germanium(II) selenide (space group Amm2, no. 38) by DFT (LDA) → electronic density of states near the Fermi level (within about 0.4 eV) 0.114 states/eV per atom
Ti<sub>5</sub>Ge<sub>3</sub> (space group Fmmm, no. 69), neutral H in an interstitial position (H<sub>i</sub>), periodic cell with 32 atoms by DFT-PBEsol → electronic density of states near the Fermi level (within about 0.4 eV) 0.969 states/eV per atom
rock-salt hafnium(III) nitride by MVS → electronic density of states near the Fermi level (within about 0.4 eV) 0.279 states/eV per atom
FeRh2Pt (space group P4/mmm), neutral Pt vacancy, 32-atom cell by r²SCAN+rVV10 → electronic density of states near the Fermi level (within about 0.4 eV) 0.793 states/eV per atom, spin polarisation near the Fermi level 0.97 %, net magnetic moment of the simulation cell (spin only) 34.76 μB, largest atomic spin magnetic moment 3.436 μB
HfTi<sub>5</sub>C<sub>3</sub> (space group C2/m, no. 12), neutral vacant C site (Va<sub>C</sub>) (site 2 of 4), periodic cell with 36 atoms by mBEEF → electronic density of states near the Fermi level (within about 0.4 eV) 0.714 states/eV per atom
Heusler Co₂FeSi, Na substituting for Co, site fraction 1/16 by DFT-HSE06 → electronic density of states near the Fermi level (within about 0.4 eV) 0.138 states/eV per atom, spin polarisation near the Fermi level 69.02 %, net magnetic moment of the simulation cell (spin only) 46 μB, largest atomic spin magnetic moment 3.326 μB
Sr<sub>2</sub>CaZn<sub>3</sub>Sn<sub>4</sub> (space group P-4m2, no. 115), neutral vacant Sn site (Va<sub>Sn</sub>) (site 1 of 3), periodic cell with 30 atoms by r²SCAN+rVV10 → electronic density of states near the Fermi level (within about 0.4 eV) 0.265 states/eV per atom
Zr<sub>5</sub>Pb<sub>3</sub>Se (space group P6<sub>3</sub>/mcm, no. 193), neutral vacant Se site (Va<sub>Se</sub>), periodic cell with 36 atoms by DFT-PBEsol → electronic density of states near the Fermi level (within about 0.4 eV) 0.534 states/eV per atom
UCoGa<sub>5</sub> (space group P4/mmm, no. 123), Ir on the Co site (Ir<sub>Co</sub>), site fraction 1/4 by DFT-HSE06 → electronic density of states near the Fermi level (within about 0.4 eV) 0.400 states/eV per atom
hexagonal Y<sub>3</sub>Ge<sub>5</sub> (space group P-62c, no. 190), Ca on the Y site (Ca<sub>Y</sub>), site fraction 1/12 by DFT-PBEsol → electronic density of states near the Fermi level (within about 0.4 eV) 0.340 states/eV per atom
AuAg<sub>2</sub>Sn (space group P4/mmm, no. 123) by DFT-PBEsol → electronic density of states near the Fermi level (within about 0.4 eV) 0.307 states/eV per atom
Ba<sub>2</sub>CaReO<sub>6</sub> (space group Fm-3m, no. 225) by vdW-DF-cx → electronic density of states near the Fermi level (within about 0.4 eV) 0.462 states/eV per atom
Sn<sub>3</sub>Si<sub>4</sub>C<sub>3</sub> (space group Cm, no. 8) by DFT-HSE06 → electronic density of states near the Fermi level (within about 0.4 eV) 0.143 states/eV per atom
ZrNb<sub>2</sub>WS<sub>8</sub> (space group Pmm2, no. 25) by rev-vdW-DF2 → electronic density of states near the Fermi level (within about 0.4 eV) 0.536 states/eV per atom
SnPt<sub>3</sub>SSe<sub>7</sub> (space group P3m1, no. 156), neutral vacant Pt site (Va<sub>Pt</sub>) (site 1 of 3), periodic cell with 36 atoms by rVV10 → electronic density of states near the Fermi level (within about 0.4 eV) 0.304 states/eV per atom
Pt<sub>9</sub>CuZn<sub>2</sub> (space group P4/mmm, no. 123), Au on the Zn site (Au<sub>Zn</sub>), 25% Au doping by DFT-r2SCAN → electronic density of states near the Fermi level (within about 0.4 eV) 0.785 states/eV per atom